compound  space group  functional  enthalpy of formation [eV/atom]
FePt₃B₄  Pmm2  PBEsol  0.0
Cd₂HgZnSe₄  Ima2  PBEsol  -0.5